First-principles data

rev-vdW-DF2 predicts that NH3 adsorbed on Ru(10-15) with an O precoverage of 8.9 nm⁻² (simulation cell of 1.35 nm² in the surface plane) (remark: the layer rearranges into a higher form than its reference, and a lower one may exist; the search may have missed a lower arrangement of the layer) has a net Bader charge on the adsorbate of 0.23 e, a work function change on adsorption of -0.23 eV and a highest harmonic wavenumber of the adsorbate of 3358 cm-1.